Calculated properties

marcasite-type RuTe2 [#58], (010) facet, Te-terminated, with Ru beneath, from the bulk band edges | r2SCAN | EA 4.16 eV
tetragonal ordered BaZr0.75Ti0.25O3 [#123], (100) facet, Ba4O4-terminated, with Zr3TiO8 beneath, from the bulk band edges | r2SCAN | EA 1.44 eV
monoclinic NaNd2OsO6 [#14], (11-3) facet, O-terminated, with 2 O beneath, from the bulk band edges | r2SCAN (remark: 4f levels left out) | EA 3.45 eV
hexagonal Ba3FeN3 [#176], (10-10) facet, Ba-terminated, with N beneath, from the bulk band edges | r2SCAN | EA 1.72 eV
monoclinic SrZnV2O7 [#14], (10-1) facet, O-terminated, with ZnO and VO beneath, from the bulk band edges | r2SCAN | EA 4.25 eV
rhombohedral Sr3GeN3 [#148], (10-11) facet, Sr-terminated, with N beneath, from the bulk band edges | r2SCAN | EA 1.76 eV
trigonal CaPdTeO6 [#163], (10-12) facet, terminated by 2 O, with 2 O and PdTe beneath, from the bulk band edges | HSE06 | EA 4.75 eV
cubic Mg6MnO8 [#225], (100) facet, Mg2MnO4-terminated, with O beneath, from the bulk band edges | HSE06 | EA 2.45 eV